Computed values

formula  space group  theory  result
VNi2  Cmcm  DFT-r2SCAN  magnetic moment per atom 0.4 μB/atom
Zr3Ta2Ge3  P63/mcm  DFT-r2SCAN  absorption cross section per particle volume (C_abs/V) for a small sphere immersed in water, 400 to 700 nm 13 μm²/μm³; absorption cross section per particle volume (C_abs/V) for a small sphere immersed in water, 700 to 1350 nm 4.3 μm²/μm³
FeV(P2O7)2  P1  r2SCAN+U  electron effective mass along [100] 1.2 m_e
Sc3Pt2AuIn3  P-62m  DFT-r2SCAN  abs(CQ) for In 223 MHz; maximum indium nuclear quadrupole resonance (NQR) frequency 35.2 MHz